First-principles data

[rev-vdW-DF2] bare CoSi2(111), ending in a Si-Co-Si trilayer, ordered monolayer of the phosphonic acid C18H39O3P (R-PO(OH)2 → RPO3H* + ½ H2, R = octadecyl), 3.28 molecules/nm², 2 per cell (remark: this kind of calculation missed its lab check): molecular layer thickness, taken as the vertical distance from the uncoated surface's top atom to the layer's top atom, H not counted = 16.5 Å
[rev-vdW-DF2] clean Rh(111), ordered monolayer of the amine C10H6F17N (R-NH2 → RNH2*, R = 1H,1H,2H,2H-perfluorodecyl), 2.3 molecules/nm², 1 per cell (remark: this kind of calculation missed its lab check): molecular layer thickness, taken as the vertical distance from the uncoated surface's top atom to the layer's top atom, H not counted = 10.1 Å
[rev-vdW-DF2] bare Ta(110), ordered monolayer of the carboxylic acid C12H24O2 (R-COOH → RCOO* + ½ H2, R = undecyl), 4.35 molecules per nm², 1 per cell (remark: this kind of calculation missed its lab check; a carboxylate has bent over, and binds through its carbon too): molecular layer thickness, taken as the vertical distance from the uncoated surface's top atom to the layer's top atom, H not counted = 13.3 Å
[rev-vdW-DF2] bare tetragonal SrTiO3(001), TiO2-ended, ordered monolayer of the phosphonic acid C12H27O3P (R-PO(OH)2 → RPO3H* + H*, R = dodecyl, H* on a surface anion), 3.3 molecules per nm², 1 per cell (remark: this kind of calculation missed its lab check): molecular layer thickness, taken as the vertical distance from the uncoated surface's top atom to the layer's top atom, H not counted = 11.8 Å
[rev-vdW-DF2] bare WC(0001), ending in W, ordered monolayer of the thiol C10H5F17S (R-SH → RS* + ½ H2, R = 1H,1H,2H,2H-perfluorodecyl), 3.42 molecules/nm², 1 per cell (remark: this kind of calculation missed its lab check): molecular layer thickness, taken as the vertical distance from the uncoated surface's top atom to the layer's top atom, H not counted = 13.5 Å
[rev-vdW-DF2] (111)-oriented germanium passivated with one hydrogen atom on each topmost atom, ordered monolayer of the alkyne C20H38 (Ge-H* + R-C≡CH → Ge-CH=CHR*, R = octadecyl), 3.61 molecules/nm², 1 per cell (remark: this kind of calculation missed its lab check): molecular layer thickness, taken as the vertical distance from the uncoated surface's top atom to the layer's top atom, H not counted = 17.1 Å
[rev-vdW-DF2] bare Ag(111), ordered monolayer of the alcohol C8H18O (R-OH → RO* + ½ H2, R = octyl), 3.97 molecules per nm², 2 per cell (remark: this kind of calculation missed its lab check): molecular layer thickness, taken as the vertical distance from the uncoated surface's top atom to the layer's top atom, H not counted = 8.8 Å
[rev-vdW-DF2] (110)-oriented silicon passivated with one hydrogen atom on each topmost atom, ordered monolayer of the alkyne C6H10 (Si-H* + R-C≡CH → Si-CH=CHR*, R = butyl), 4.79 molecules/nm², 2 per cell (remark: this kind of calculation missed its lab check): molecular layer thickness, taken as the vertical distance from the uncoated surface's top atom to the layer's top atom, H not counted = 7.4 Å
[rev-vdW-DF2] clean Pd(111), ordered monolayer of the phosphonic acid C18H39O3P (R-PO(OH)2 → RPO3H* + ½ H2, R = octadecyl), 4.36 molecules/nm², 2 per cell (remark: this kind of calculation missed its lab check; r2SCAN+rVV10's magnetism here may be an artefact; without spin, though the layer may be magnetic): molecular layer thickness, taken as the vertical distance from the uncoated surface's top atom to the layer's top atom, H not counted = 20.2 Å
[rev-vdW-DF2] clean Cu(100), ordered monolayer of the thiol C6H5F9S (R-SH → RS* + ½ H2, R = 1H,1H,2H,2H-perfluorohexyl), 2.63 molecules/nm², 1 per cell (remark: this kind of calculation missed its lab check; without the metal adatoms that real thiolates bind): molecular layer thickness, taken as the vertical distance from the uncoated surface's top atom to the layer's top atom, H not counted = 7.9 Å
[rev-vdW-DF2] clean Al(111), ordered monolayer of C6H6O (R-OH → RO* + ½ H2, R = phenyl), 3.63 molecules/nm², 1 per cell (remark: this kind of calculation missed its lab check): molecular layer thickness, taken as the vertical distance from the uncoated surface's top atom to the layer's top atom, H not counted = 4.9 Å
[rev-vdW-DF2] bare (110) surface of NiAl, ordered monolayer of the phosphonic acid C11H25O4P (R-PO(OH)2 → RPO3H* + ½ H2, R = 11-hydroxyundecyl), 3.46 molecules/nm², 2 per cell (remark: this kind of calculation missed its lab check): molecular layer thickness, taken as the vertical distance from the uncoated surface's top atom to the layer's top atom, H not counted = 13.2 Å
[rev-vdW-DF2] clean Ni(111), ordered monolayer of the phosphonic acid C12H27O3P (R-PO(OH)2 → RPO3H* + ½ H2, R = dodecyl), 3.21 molecules/nm², 1 per cell (remark: this kind of calculation missed its lab check): molecular layer thickness, taken as the vertical distance from the uncoated surface's top atom to the layer's top atom, H not counted = 11.7 Å
[rev-vdW-DF2] bare (110) surface of RuAl, ordered monolayer of the carboxylic acid C9H18O2 (R-COOH → RCOO* + ½ H2, R = octyl), 3.19 molecules/nm², 2 per cell (remark: this kind of calculation missed its lab check; r2SCAN+rVV10's magnetism here may be an artefact): molecular layer thickness, taken as the vertical distance from the uncoated surface's top atom to the layer's top atom, H not counted = 8.9 Å